Computed values

With r2SCAN+rVV10, we obtain for a single Ir adatom on Al(111) under 1.5% of biaxial tension an energy in the hcp hollow less that in the fcc hollow of -0.288 eV.